Simulation summary

- a free-standing (010) film of 6 cation layers cut from non-polar orthorhombic (Pbcn) ZrO2, indexed on a 5.0 × 5.6 × 5.2 Å cell, with 1 H2O taken up on each face per 26 Å² cell: r2SCAN+rVV10 (remark: not checked against measurements; the Pbcn crystal isn't quite a minimum; it may have no barrier to the lower form; only metastable) effective coordination number in cation layer 1 (counted from the surface, mean of both faces) 5.2, effective coordination number in cation layer 2 (counted from the surface, mean of both faces) 5.7, effective coordination number in cation layer 3 (counted from the surface, mean of both faces) 5.8